| Compound | System | Method | Shortest bond length between an N atom of the adsorbate and an Ti atom of the surface [Å] | Largest-magnitude change in N-N bond length on adsorption (signed) [Å] |
|---|---|---|---|---|
| N2 on a chlorinated rutile TiO2(110) slab with 2.6 terminal and 2.6 bridging Cl per square nanometre | molecularly adsorbed at 0.87 per nm² | r2SCAN+rVV10 | 2.46 | 0.000 |